At the rMS-RPBEl level, tetragonal CuAl2Se4 (space group I-42m) shows a density of states within about 0.2 eV of the Fermi level of 0.608 states/eV per atom.
At the r²SCAN level, orthorhombic NbWV2Si4 (space group Pmm2) shows a density of states within about 0.2 eV of the Fermi level of 0.517 states/eV per atom.
At the r²SCAN level, hexagonal SrPtGa (space group P-6m2) shows a density of states within about 0.2 eV of the Fermi level of 0.560 states/eV per atom, a mean Fermi velocity of 5.751 10⁵ m/s, a Drude plasma energy (mean over directions) of 5.490 eV, a Drude plasma energy (in the basal plane) of 6.150 eV, a Drude plasma energy (along c) of 3.846 eV and a resistivity times mean free path, ρλ (mean over directions) of 12.47 10⁻¹⁶ Ω m².
According to HSE06, tetragonal BaNi2P2 (space group I4/mmm) (at 3 GPa) has a density of states within about 0.2 eV of the Fermi level of 0.479 states/eV per atom.
At the r²SCAN level, tetragonal BaCdPt2Al (space group I-4m2) shows a density of states within about 0.2 eV of the Fermi level of 0.444 states/eV per atom.
At the r²SCAN level, B3N2As (space group P3m1) (at 4 GPa) shows a density of states within about 0.2 eV of the Fermi level of 0.074 states/eV per atom, a Drude plasma energy (mean over directions) of 3.141 eV, a Drude plasma energy (in the basal plane) of 3.431 eV, a Drude plasma energy (along c) of 2.461 eV, a resistivity times mean free path, ρλ (mean over directions) of 32.85 10⁻¹⁶ Ω m² and a resistivity times mean free path, ρλ (in the basal plane) of 28.33 10⁻¹⁶ Ω m².
According to LDA (VWN), tetragonal Ti2CuGe (space group P4/mmm) (+1% biaxial strain in the (001) plane, other dimensions held) has a density of states within about 0.2 eV of the Fermi level of 1.036 states/eV per atom and a mean Fermi velocity of 2.500 10⁵ m/s.
According to r²SCAN+rVV10, rhombohedral ordered CdS0.5Te0.5 (space group R-3m) (at 2 GPa) has a density of states within about 0.2 eV of the Fermi level of 0.195 states/eV per atom and a mean Fermi velocity of 4.781 10⁵ m/s.
According to LDA, tetragonal Y2LaInO (space group P4/mmm) (on the lattice of Y2ScInO) has a density of states within about 0.2 eV of the Fermi level of 0.437 states/eV per atom.
At the PBEsol level, Co2C (space group Pnnm) (-2.25% biaxial strain in the (001) plane) shows a density of states within about 0.2 eV of the Fermi level of 0.871 states/eV per atom, an energy relative to the unstrained cell of 13.31 meV/atom and a mean in-plane stress, positive in tension of -11.16 GPa.
According to rVV10, orthorhombic CaZnSi (space group Imma) (on the lattice of CaAlSi) has a density of states within about 0.2 eV of the Fermi level of 0.368 states/eV per atom.
According to optB88-vdW, tetragonal Fe2CoPtNi2 (space group P4mm) (-2.4% biaxial strain in the (110) plane) has a density of states within about 0.2 eV of the Fermi level of 1.104 states/eV per atom, a spin polarisation near the Fermi level of -60.59 % and a largest spin moment on one atom of 2.680 μB.